Computed values

| Compound | Case | Functional | Remark | Thermodynamic charge transition level ε(+1/0) referenced to the Si0.5Ge0.5 valence band maximum [eV] | Thermodynamic charge transition level ε(0/-1) referenced to the Si0.5Ge0.5 valence band maximum [eV] |
|---|---|---|---|---|---|
| interstitial H near the SiO2/Si0.5Ge0.5(001) interface, with the Si0.5Ge0.5 strained to Si | distance to interface 2 = 1.1 Å, in a-SiO2, CN(Si) = 2 at q = +1, CN(Si) = 1 at q = -1 | HISS | one site in one model; its rebonding leaves an atom further out short of a bond; its depth differs with its charge; the same calculation in HSE06 missed its lab check | 0.35 | 0.52 |